compound & system & functional & remark & ν̃_harm [cm⁻¹] \\
\hline
hydroxylated α-cristobalite SiO2(101) (single silanols, 4.9 OH/nm²) & band of the torsion of OH bonded to Si (one mode per cell) at the reacting site after the step Ge-O-H* + Hf(NMe2)4 → Ge-O-Hf(NMe2)3* + HNMe2 (earlier: GeCl4 binds at O-H and loses Cl as HCl, then H2O replaces the grafted group's Cl with OH, releasing HCl (three times)), cell area 1.6 nm² & r2SCAN+rVV10 & such values missed their lab check in r2SCAN+rVV10; the product may have lower forms & 848 \\